Calculated properties

| crystal | case | theory | remark | surface-normal component of the infrared intensity per cell [km/mol] |
|---|---|---|---|---|
| OH-terminated amorphous SiO$_2$ (4.1 OH nm⁻²) | band of the Si-O stretch of O bonded to Hf and Si (mixed with the antisymmetric Hf-O stretch of O bonded to Hf and Si; the lower in wavenumber of 2 such; one mode per cell) at the reacting site before the step (O)2HfCl2* + H2O → (O)2HfCl(OH)* + HCl (earlier: HfCl4 binds at O-H and loses Cl as HCl, then the grafted group loses Cl as HCl to another O-H), in-plane cell area of 1.5 nm² | HSE06-D3(BJ) | not checked against measurements; one small patch, and a learned potential made the glass | 9.1 |